Simulation summary

Mg2ZnCd3S2Se4 in P1, #1 was studied in HSE06 hybrid DFT, where its theoretical band gap equals 2.52 eV.

In2BP3 in I-4m2 was studied in r2SCAN meta-GGA, where its formation energy equals -0.04 eV/atom.

Within r2SCAN meta-GGA, IrPt2 in Immm, #71 is found to have a lowest optical phonon frequency at Γ (imaginary shown as negative) of 104.2 1/cm.

ScWB2 in Amm2, #38 was studied in r2SCAN+D3(BJ), where its formation energy equals -0.61 eV/atom.

BaMg3La2 in P4/mmm was studied in GGA-PBEsol, where its lowest optical phonon frequency at Γ (imaginary shown as negative) equals 59.89 1/cm, its phonon-limited in-plane resistivity ρ_ab at room temperature equals 69.20 μΩ-cm, its c-axis resistivity due to electron-phonon scattering at room temperature equals 92.71 μΩ-cm, its electron-phonon mass enhancement parameter λ equals 0.547 and its electron mean free path at room temperature equals 2.980 nm.

Within GGA-PBEsol, Ag2ZnSnTe4 in I-4, #82 (ε_biax = +1.5% in the (001) plane) (remark: without LO-TO splitting) is found to have a highest Γ-point phonon frequency of 174 1/cm.

Within PET-OMAD-S (machine-learned potential), half-Heusler ZrPtSn is found to have a formation energy of -1.06 eV/atom.

Within HSE06 hybrid DFT, CsVN2 in Fd-3m, #227 is found to have a volumetric mass density of 4.971 g/cc, a mean nearest-neighbour distance of 2.201 Å, a lattice parameter a of 8.272 Å and an average nearest-neighbor distance around Cs (CN = 20) of 3.491 Å.